Crystal & Space group & Theory & G [GPa] & Young modulus [GPa] \\
\hline
CdRh$_2$S$_4$ & Fd$\bar{3}$m, cubic & DFT (r2SCAN) & 38 & 103 \\
Lu$_6$CoV$_5$O$_{24}$ & I$\bar{4}$, tetragonal & r2SCAN+U & 66 & 174 \\
rock salt LaS & Fm$\bar{3}$m, cubic & r2SCAN+rVV10 & 43 & 110 \\
Hg$_3$Te$_2$Br$_2$ & I2$_1$3, cubic & r2SCAN+rVV10 & 6 & 17 \\
Cd$_2$GeTe$_4$ & P$\bar{4}$2m, tetragonal & r2SCAN+rVV10 & 12 & 32 \\
Pt$_5$Cd$_3$ & P4/mmm, tetragonal & DFT (r2SCAN) & 53 & 145 \\
Cr$_3$VO$_6$ & R$\bar{3}$, rhombohedral & r2SCAN+U & 114 & 294 \\
CsAl$_2$Hf$_2$F$_{15}$ & C2, monoclinic & DFT (r2SCAN) & 17 & 41 \\
In$_2$SeS$_2$ & R$\bar{3}$m, rhombohedral & DFT (r2SCAN) & 17 & 43 \\
Ag$_4$Ru$_4$O$_{13}$ & R$\bar{3}$m, rhombohedral & DFT (r2SCAN) & 74 & 188 \\
BaCoO$_2$ & Cmmm, orthorhombic & r2SCAN+U & 58 & 147 \\
Pd$_2$CuAg & P4/mmm, tetragonal & DFT (r2SCAN) & 40 & 110 \\